Q: What does a study of an altermagnet's splitting in HSE06 (with r2SCAN+U's k-mesh correction) give for CoPd2F6 in P42/mnm?
A: The mean altermagnetic splitting in HSE06 is 0.043 eV.

Q: What does a test of r2SCAN's magnetic order (no splitting calculated) give for LiCa2FeN2 in P42/mnm?
A: The mean altermagnetic splitting in HSE06 is 0.000 eV.

Task: estimate the a test of r2SCAN's magnetic order (no splitting calculated) result for SrCaMn2Ge2 in P4mm.
Answer: mean altermagnetic splitting in HSE06 0.000 eV

Task: estimate the a study of an altermagnet's splitting in HSE06 (with r2SCAN's k-mesh correction) result for CoCrO(AsO4) in C2/c.
Answer: mean altermagnetic splitting in HSE06 0.086 eV

Task: estimate the a study of an altermagnet's splitting in HSE06 (with r2SCAN+rVV10's k-mesh correction) result for CoMnPN3 in Cm (remark: from a coarse k-mesh).
Answer: mean altermagnetic splitting in HSE06 0.077 eV

Task: estimate the a test of r2SCAN's magnetic order (no splitting calculated) result for V2O(PO4) in I41/amd.
Answer: mean altermagnetic splitting in HSE06 0.000 eV

Task: estimate the a study of an altermagnet's splitting in HSE06 (with r2SCAN's k-mesh correction) result for MoBr2Cl in C2/c.
Answer: mean altermagnetic splitting in HSE06 0.069 eV

Q: What does a test of r2SCAN+U+rVV10's magnetic order (no splitting calculated) give for Cs2MnBr2Cl4 in I4/mmm?
A: The mean altermagnetic splitting in HSE06 is 0.000 eV.

Task: estimate the a test of r2SCAN+rVV10's magnetic order (no splitting calculated) result for CuCdCl4·4H2O in P-1.
Answer: mean altermagnetic splitting in HSE06 0.000 eV

Task: estimate the a study of an altermagnet's splitting in HSE06 (with r2SCAN's k-mesh correction) result for Ni2PtO4 in Cmmm (remark: from a coarse k-mesh).
Answer: mean altermagnetic splitting in HSE06 0.094 eV

Task: estimate the a study of an altermagnet's splitting in HSE06 (with r2SCAN+U's k-mesh correction) result for MnCl2 in P42/mnm.
Answer: mean altermagnetic splitting in HSE06 0.122 eV

Task: estimate the a test of r2SCAN's magnetic order (no splitting calculated) result for MnFeO(PO4) in C2/c.
Answer: mean altermagnetic splitting in HSE06 0.000 eV

Task: estimate the a test of r2SCAN+U+rVV10's magnetic order (no splitting calculated) result for CrVI2Cl2 in C2/c.
Answer: mean altermagnetic splitting in HSE06 0.000 eV

Task: estimate the a study of an altermagnet's splitting in HSE06 (with r2SCAN+U+rVV10's k-mesh correction) result for Na2MnI4 in Pbam.
Answer: mean altermagnetic splitting in HSE06 0.017 eV

Task: estimate the a study of an altermagnet's splitting in HSE06 (with r2SCAN's k-mesh correction) result for Fe2GeSe4 in Pmn21 (remark: from a coarse k-mesh).
Answer: mean altermagnetic splitting in HSE06 0.024 eV

Task: estimate the a study of an altermagnet's splitting in HSE06 (with r2SCAN+rVV10's k-mesh correction) result for Tl2Cu2MgO4 in I4/mmm (remark: from a coarse k-mesh).
Answer: mean altermagnetic splitting in HSE06 0.012 eV

Task: estimate the a test of r2SCAN+rVV10's magnetic order (no splitting calculated) result for RbRuF6 in R-3.
Answer: mean altermagnetic splitting in HSE06 0.000 eV

Q: What does a test of r2SCAN+U's magnetic order (no splitting calculated) give for CoMnTeO6 in P-421m?
A: The mean altermagnetic splitting in HSE06 is 0.000 eV.

Q: What does a test of r2SCAN+U's magnetic order (no splitting calculated) give for Sr2Pb2CuFeO6 in Pnc2?
A: The mean altermagnetic splitting in HSE06 is 0.000 eV.

Task: estimate the a test of r2SCAN's magnetic order (no splitting calculated) result for TlCuMnF6 in C2/c.
Answer: mean altermagnetic splitting in HSE06 0.000 eV

Q: What does a study of an altermagnet's splitting in HSE06 (with r2SCAN+U's k-mesh correction) give for t-LiFeO2 in Pna21 (remark: from a coarse k-mesh)?
A: The mean altermagnetic splitting in HSE06 is 0.022 eV.

Q: What does a test of r2SCAN's magnetic order (no splitting calculated) give for ZnMn2O3 in Cmc21?
A: The mean altermagnetic splitting in HSE06 is 0.000 eV.

Q: What does a study of an altermagnet's splitting in HSE06 (with r2SCAN+rVV10's k-mesh correction) give for AgFeCl3 in Cc (remark: from a coarse k-mesh)?
A: The mean altermagnetic splitting in HSE06 is 0.042 eV.

Q: What does a test of r2SCAN+U's magnetic order (no splitting calculated) give for serrabrancaite (MnPO4·H2O)?
A: The mean altermagnetic splitting in HSE06 is 0.000 eV.